With DFT-r2SCAN, we obtain for CoSi2 (cobalt disilicide) (Fm-3m, cubic) (fluorite structure, uniaxial tension along [211], all other stress components relaxed) a lateral strain normal to both the tensile axis and [01-1] at 1% elongation of -0.2 %, a lateral strain normal to both the tensile axis and [01-1] at 2.5% elongation of -0.4 %, a lateral strain normal to both the tensile axis and [01-1] at 5% elongation of -0.5 % and a lateral strain normal to both the tensile axis and [01-1] at 7.5% elongation of -0.3 %.
With RPBE//rev-vdW-DF2, we obtain for the reaction CH3* → CH2* + H* on Si-terminated IrSi(011) (axes b < a < c) precovered with 8.9 CH3 per nm² (lateral cell area: 1.57 nm²) (remark: not checked against measurements; the layer has a lower arrangement that the search missed) a Δ_rE for separately adsorbed species of -0.54 eV.
With r²SCAN+rVV10, we obtain for one H2S molecule on free-standing monolayer h-BN with a triangular 16-atom hole (ten B and six N) whose 12 rim atoms are replaced by O (after relaxation the defect differs on its two sides, one called upper) (remark: r2SCAN+rVV10 missed its lab check on the few such cases measured) a physisorption energy on the upper side, negative if bound of -0.265 eV.
Calculations on an O atom (neighbours In at 2.11 Å (which has 6 O), In at 2.14 Å (5 O), In at 2.15 Å (6 O), In at 2.25 Å (6 O)) in In2O3 with an amorphous structure (no defects, quench #6, broadening = 1 eV, energy calibrated to expt. ZnO peak) with r²SCAN with a full core hole (remark: such values missed their lab check; a learned potential made the glass) yield an oxygen K-edge photoabsorption onset (defined by σ reaching 0.25 Mb) of 532.08 eV, an E_centroid (O K-edge XAS, 528–548 eV) of 538.20 eV, an energy position of peak 1 of 2 in the O K-edge X-ray absorption near-edge structure of 534.1 eV and an O K-edge absorption peak energy (2nd of 2 peaks) of 538.3 eV.